Computed values

We ran r²SCAN+rVV10 on an isolated slab with 5 metal-atom layers built from bulk ferroelectric Pca21 Hf₀.₅Zr₀.₅O₂ in the (101) orientation (polarization along the c axis, alternating Hf/Zr layers, bare surfaces) (remark: not checked against measurements; it may have no barrier to the lower form; only metastable) and found that its mean d(M–O_2c) at the P⁺ surface is 2.01 Å, its ⟨q_Bader⟩ of O_2c at the positive polar surface is -1.25 e, its mean d(M–O_3c) at the P⁺ surface is 2.14 Å and its ⟨q_Bader⟩ of O_3c at the positive polar surface is -1.32 e. When an isolated slab with 8 metal-atom layers built from bulk ferroelectric Pca21 HfO₂ in the (001) orientation (polar direction c, 26 Å² surface cell with 1 H⁺ attached to the negative face and 1 OH⁻ to the positive face) is calculated with r²SCAN+rVV10 (remark: not checked against measurements), the mean d(M–O_2c) at the P⁺ surface is 1.99 Å, the ⟨q_Bader⟩ of O_2c at the positive polar surface is -1.28 e, the mean d(M–O_4c) at the P⁺ surface is 2.20 Å, the ⟨q_Bader⟩ of O_4c at the positive polar surface is -1.36 e, the average M–OH distance for OH bridging 2 metal centers on the P+ side is 2.23 Å and the ⟨q_Bader⟩ for OH coordinated by 2 cations on the positive polar face is -0.70 e. We ran r²SCAN+rVV10 on an isolated slab with 3 metal-atom layers built from bulk ferroelectric Pca21 ZrO₂ in the (001) orientation (polar direction c, 27 Å² surface cell with 1 H⁺ attached to the negative face and 1 OH⁻ to the positive face) (remark: not checked against measurements) and found that its mean d(M–O_2c) at the P⁺ surface is 2.01 Å, its ⟨q_Bader⟩ of O_2c at the positive polar surface is -1.29 e, its mean d(M–O_4c) at the P⁺ surface is 2.25 Å, its ⟨q_Bader⟩ of O_4c at the positive polar surface is -1.36 e, its average M–OH distance for OH bridging 2 metal centers on the P+ side is 2.24 Å and its ⟨q_Bader⟩ for OH coordinated by 2 cations on the positive polar face is -0.71 e. When a freestanding (110)-oriented film of TiO₂ in the α-PbO₂ structure (Pbcn, 4 cation layers thick) (indices in the a, b, c = 4.5, 5.5, 4.9 Å setting, adsorbate-free) is calculated with r²SCAN+rVV10 (remark: not checked against measurements), the ⟨dM–O⟩ for surface μ_2-O is 1.83 Å, the average q_Bader of surface O bound to 2 cations is -1.03 e, the ⟨dM–O⟩ for surface μ_3-O is 1.96 Å and the average q_Bader of surface O bound to 3 cations is -1.21 e.